Calculated properties

With r²SCAN+rVV10, we obtain for GaRb3Se3 in C2/m a D_calc of 3.86 g/cm3, an energy above the convex hull of competing phases of 7 meV atom⁻¹ and an E_coh of 3.21 eV atom⁻¹.

Calculations on rock salt scandium antimonide with PBEsol yield a D_calc of 5.67 g/cm3, an energy above the convex hull of competing phases of -122 meV atom⁻¹ and a DOS at the Fermi level of 0.19 per eV per atom.

Calculations on As4CdSn2Zn in I-4 with r²SCAN+rVV10 yield a D_calc of 5.61 g/cm3, an energy above the convex hull of competing phases of 6 meV atom⁻¹ and an E_coh of 2.98 eV atom⁻¹.

Calculations on Ag13Zn2 in C2/m with r²SCAN+rVV10 yield a D_calc of 10.27 g/cm3, an energy above the convex hull of competing phases of 12 meV atom⁻¹, an E_coh of 2.98 eV atom⁻¹ and a DOS at the Fermi level of 0.25 per eV per atom.